At the TM level, orthorhombic Y₃Ir in Cmcm shows a density of states within about 0.2 eV of the Fermi level of 1.179 states/eV per atom.

At the DFT-PBEsol level, Cr3Nb7 in C2/m shows a density of states within about 0.2 eV of the Fermi level of 1.017 states/eV per atom.

According to DFT (LDA), rhombohedral Ni₃Te₄ in R-3m has a density of states within about 0.2 eV of the Fermi level of 0.685 states/eV per atom.

At the DFT-r2SCAN level, trigonal Mg₂TaS₃ in P-3m1 shows a density of states within about 0.2 eV of the Fermi level of 0.250 states/eV per atom, a shear modulus (Hill average) of 59.01 GPa, a Young's modulus (Hill average) of 150.0 GPa, an elastic constant C11 of 180.6 GPa, an elastic constant C12 of 59.17 GPa and an elastic constant C13 of 83.44 GPa.

According to DFT-r2SCAN, trigonal PtAg₂CuIn₂ in P3m1 has a density of states within about 0.2 eV of the Fermi level of 0.242 states/eV per atom.

According to optB86b-vdW, TiFePt2 in I4/mmm has a density of states within about 0.2 eV of the Fermi level of 0.614 states/eV per atom, a mean Fermi velocity of 4.006 10⁵ m/s, a spin polarisation near the Fermi level of -31.34 % and a largest spin moment on one atom of 2.540 μB.

According to OFR2, AuCu7 in Fm-3m has a density of states within about 0.2 eV of the Fermi level of 0.305 states/eV per atom.

At the mBEEF level, hexagonal Sr₃PtIn₃Sn₂ in P-62m (-0.5% uniaxial strain along [0001]) shows a density of states within about 0.2 eV of the Fermi level of 0.369 states/eV per atom.